We ran r2SCAN meta-GGA on Mn7FeAl8 (space group No. 227) (far configuration) (remark: doubtful) and found that its E_int of the pair (< 0 for attraction) is -0.009 eV. When Zn4AuP7 (space group No. 1) (short dopant–dopant distance) is calculated with HSE06 hybrid DFT (remark: doubtful: it includes the strain energy of another functional's geometry), the E_int of the pair (< 0 for attraction) is -0.574 eV.